At the PBE+U level, Cu<sub>2</sub>GaInO<sub>4</sub> (P-3m1, #164) (remark: doubtful) shows a direction-averaged hole mass m<sub>h</sub> (harmonic mean) of 2.216 m_0. At the DFT (PBEsol) level, Sn<sub>3</sub>Si<sub>3</sub>N<sub>8</sub> (Pm, #6) (biaxial ε<sub>∥</sub> = +1.2%, (010) plane) shows a mean atomic volume of 13.5 Å³/atom.